Simulation summary

formula	symmetry	theory	remark	result
HfPd6In	P4/mmm, tetragonal	r²SCAN	-	calculated band gap with spin-orbit coupling 0.00 eV
Ca2MnPt4Ga3	P-4m2, tetragonal	r²SCAN	-	electrons per atom (filled shells, Ga 4p) 2.5; band centre from the Fermi level (filled shells, Ga 4p) -3.50 eV
C7H8O3	P-1, triclinic	r2SCAN+rVV10	-	hole mass (at 5° from [10−1]) 2.6 m_e; hole mass (at 17° from b) 8.1 m_e; hole mass (at 19° from [1−11]) 22 m_e
Ca2NiAgN	P4/mmm, tetragonal	r²SCAN	-	electrons per atom (filled shells, Ni 3d) 8.7; band centre from the Fermi level (filled shells, Ni 3d) -2.22 eV; electrons per atom (filled shells, Ag 4d) 9.9; band centre from the Fermi level (filled shells, Ag 4d) -5.35 eV; electrons per atom (filled shells, N 2p) 4.6; band centre from the Fermi level (filled shells, N 2p) -4.04 eV
RbTlAgF3	P21/m, monoclinic	r²SCAN	-	mean electron effective mass 0.89 electron masses
Ca8Mg2Zn	C2/m, monoclinic	r²SCAN	-	shear modulus 9.5 GPa; Young's modulus 24.9 GPa; Poisson ratio 0.31; density 1.86 g/cm³; hydrostatic bulk modulus 22.0 GPa; universal anisotropy index 0.45
Li2AgIn	F-43m, cubic	r²SCAN	metallic, and in good metals electrons carry most of the heat	electronic thermal conductivity by Wiedemann Franz at 300 K 92 W/(m K); bulk over shear modulus 2.33; longitudinal sound speed 3.69 km/s; transverse sound speed 1.93 km/s; mean sound speed 2.16 km/s; Debye temperature 247 K; minimum lattice thermal conductivity 0.62 W/(m K)
BiCrBO5	C2/c, monoclinic	r2SCAN+U	-	field gradient Vzz (Bi) 40.1 ×10²¹ V/m²; field gradient's asymmetry (Bi) 0.57; quadrupole coupling size (Bi) 409 MHz; highest NQR line (Bi) 66.3 MHz; field gradient Vzz (Cr) -8.98 ×10²¹ V/m²; field gradient's asymmetry (Cr) 0.52
Cr3S4-type FeTi2S4	C2/m, monoclinic	r²SCAN	-	bulk modulus 72 GPa
Ba2Pt3SnO12	Cm	HSE	-	sizes of the largest moments within atomic spheres (O) 0.44 μB; sizes of the largest moments within atomic spheres (Pt) 0.40 μB
ZnCrN2	Pna21, orthorhombic	r²SCAN	-	nearest neighbours (Cr–N) 1.85 Å; nearest neighbours (Zn–N) 2.02 Å
Sr2PbSi3O9	P-1, triclinic	r²SCAN	-	nearest neighbours (Si–O) 1.60 Å; nearest neighbours (Pb–O) 2.34 Å; nearest neighbours (Sr–O) 2.44 Å